{"compound": "trigonal Cu₂HgSiO₄", "space_group": "P-3m1", "method": "DFT-PBE", "volume [Å³/atom]": 12.6}
{"compound": "cubic Al₃Au", "space_group": "Pm-3m", "method": "EAM (force field)", "lowest optical phonon at the zone centre (negative if imaginary) [cm⁻¹]": 117.6}
{"compound": "tetragonal ZnV₂O₄", "space_group": "I4₁/amd", "system": "+2.4% strain along the [110] axis, no transverse cell relaxation", "method": "DFT (LDA)", "computed band gap [eV]": 0.00}
{"compound": "cubic HfNb₃C₄", "space_group": "P-43m", "method": "PET-OMAD-S (machine-learned potential)", "bulk modulus [GPa]": 193}